{"compound": "In4Pd2MgBa", "space_group": "Amm2", "method": "r2SCAN meta-GGA", "unscreened intraband plasma energy [eV]": 4.17, "lowest principal unscreened plasma frequency [eV]": 3.66, "energy of the lowest-lying plasmon [eV]": 11.29, "LSPR quality factor −ε′/ε″ (λ = 633 nm)": 0.43, "solar absorptance at zero transmittance [%]": 36, "light transmittance τ_v of a 10 nm layer [%]": 24}
{"compound": "AlGa4CuTe8", "space_group": "P-42m", "method": "r2SCAN+rVV10", "DOS effective mass m_d* of the conduction band [mₑ]": 0.35, "electron effective density of states (Nc) at room temperature [cm^-3]": 5.1e+18, "splitting between the lowest and second-lowest conduction bands [eV]": 0.00, "effective mass (holes) [mₑ]": 0.69, "hole density-of-states effective mass [mₑ]": 4.1, "N_v at room temperature [cm^-3]": 2.1e+20}
{"compound": "U2W2C3", "space_group": "C2/m", "method": "r2SCAN meta-GGA", "principal component of the electric field gradient at the tungsten site [×10²¹ V/m²]": -23.0, "asymmetry parameter of the electric field gradient at W": 0.67}
{"compound": "GaPdMg4", "space_group": "C2/c", "method": "r2SCAN meta-GGA", "average QTAIM atomic volume of Mg [Å^3]": 8.9, "average QTAIM atomic volume of Pd [Å^3]": 38.2, "average QTAIM atomic volume of Ga [Å^3]": 47.6}